When Zr2Mn2Co2SnPb [P-4m2] (1 + 1 superlattice) is calculated with rev-vdW-DF2 (remark: not the ground state; doubtful: the cells may be in different spin or electronic states, so their differences needn't come from the stated change), the magnetic moment is 0.9 Bohr magnetons per atom.